{"formula": "GaFe6Ge", "sg": "P-6m2, #187", "case": "-1% (0001) biaxial strain", "xc": "PBEsol", "net magnetic moment μ [μB/atom]": 1.5}
{"formula": "Ni2Ru3Y", "sg": "P6/mmm, #191", "case": "constrained to the YFe3Ni2 lattice", "xc": "r2SCAN", "net magnetic moment μ [μB/atom]": 0.0}